Simulation summary

According to r2SCAN on HSE06 geometries, Cr on Zr's site in monoclinic ZrO2 in P21/c (charge -1, spin 3/2, about C1 symmetry, nucleus: O with 1 Cr at 2.05 Å and 2 Zr at 2.06 to 2.14 Å, 2.05 Å from the atom with the most spin) has a quadrupole coupling eQVzz/h of ¹⁷O of -2.59 MHz and a net spin on the atom (in its Voronoi cell) of 0.015 electrons.
According to HSE, a Zr-on-Al substitution adjacent to an Y-on-Al substitution in corundum (Al2O3) (charge 0, spin 1/2, about C3 symmetry, nucleus: O with 3 Al at 1.83 to 1.98 Å and 1 Zr at 2.05 Å, 2.05 Å from the atom with the most spin, mean of 3 alike) (remark: the sign means little, as η is near 1) has a quadrupole coupling eQVzz/h of ¹⁷O of 2.63 MHz and a field-gradient asymmetry η of 0.91.
At the r2SCAN on HSE06 geometries level, a Ti-on-Mg substitution adjacent to a F-on-O substitution in B1 MgO (charge +1, spin 1, about C4v symmetry, nucleus: O with 5 Mg at 2.09 to 2.14 Å and 1 Ti at 2.13 Å, 2.13 Å from the atom with the most spin, mean of 4 alike) shows a quadrupole coupling eQVzz/h of ¹⁷O of 0.40 MHz and a net spin on the atom (in its Voronoi cell) of 0.035 electrons.
According to r2SCAN on HSE06 geometries, a Ti-on-Hf substitution adjacent to a C-on-O substitution in monoclinic HfO2 in P2_1/c (charge +1, spin 1/2, on the O site with 3 Hf at a mean 2.08 Å, about C1 symmetry, nucleus: O with 1 C at 1.39 Å, 1 Ti at 2.06 Å and 2 Hf at 2.34 to 2.56 Å, 1.39 Å from the atom with the most spin) (remark: this charge is never the stable one) has a quadrupole coupling eQVzz/h of ¹⁷O of -6.98 MHz and a net spin on the atom (in its Voronoi cell) of 0.105 electrons.